DFT results

r2SCAN gives the calcium lanthanum tantalum oxide Ca2LaTaO6 (#12) a formation energy of -3.34 eV/atom.
r2SCAN predicts that the Ca-Ni-Cu compound CaNi3Cu2 (#191) has a formation energy of -0.09 eV/atom.
r2SCAN gives the barium calcium platinum oxide Ba3CaPt2O9 (#15) a formation energy of -2.03 eV/atom.
r²SCAN+U gives the lanthanum europium copper oxide LaEuCuO4 (#107) a formation energy of -2.74 eV/atom.
r2SCAN predicts that the Y-Sc-Cu compound YScCu2 (#123) has a formation energy of -0.24 eV/atom.
r²SCAN+rVV10 gives C6H16CdN2O11 (C2/c) a formation energy of -0.87 eV/atom.
r²SCAN+rVV10 gives the La-Pt-Bi compound LaPtBi2 (#129) a formation energy of -0.79 eV/atom.
r2SCAN predicts that Mg4NiGa (C2/c) has a formation energy of -0.12 eV/atom.
r2SCAN gives the La-Ga-Al compound LaGaAl (#62) a formation energy of -0.61 eV/atom.
r²SCAN+U predicts that CoFe(PO4)2 (#11) has a formation energy of -2.05 eV/atom.
r2SCAN gives the potassium scandium zirconium sulfide K3ScZr2S6 (#12) a formation energy of -1.84 eV/atom.
r2SCAN gives the La-Sc compound La2Sc (#189) a formation energy of 0.07 eV/atom.
r²SCAN+rVV10 predicts that C13H15ClO (#2) has a formation energy of -0.14 eV/atom.
r2SCAN gives Y6Sn2ON (#225) a formation energy of -1.40 eV/atom.
r2SCAN gives the strontium magnesium chromium nitride Sr2MgCrN4 (#59) a formation energy of -0.97 eV/atom.
r2SCAN gives the Y-Ni-Pd compound Y3Ni8Pd (#160) a formation energy of -0.36 eV/atom.
r2SCAN predicts that VWCr14 (Cmmm) has a formation energy of 0.03 eV/atom.
r²SCAN+rVV10 gives the sodium lead uranium sulfide Na2Pb3US6 (#12) a formation energy of -1.17 eV/atom.
r2SCAN gives the calcium scandium nickel arsenide CaScNi2As2 (#194) a formation energy of -0.98 eV/atom.
r2SCAN gives the Ti-Ta-Mo compound TiTa2Mo (#71) a formation energy of -0.07 eV/atom.
r2SCAN predicts that Mg8Zn2Sn (C2/m) has a formation energy of -0.06 eV/atom.
r²SCAN+rVV10 predicts that K3Ag2Br7 (I4/mmm) has a formation energy of -1.16 eV/atom.
r2SCAN gives the Mg-In compound MgIn2 (#63) a formation energy of -0.05 eV/atom.
r²SCAN+rVV10 predicts that the rubidium ytterbium indium selenide RbYbInSe3 (#63) has a formation energy of -1.45 eV/atom.